First-principles data

AlZn2Cu7 (Cmmm) by r2SCAN -> E_form -0.1 eV/atom
Li4Lu2HfPt9Be38 (Imm2) by r2SCAN -> E_form -0.5 eV/atom
Ti3ZnBi2Sr2O12 (111) (Cmm2) by r2SCAN -> surface energy γ 1.1 J/m2
V3Na8KO3S9 (Cc) by HSE06 -> E_form -1.5 eV/atom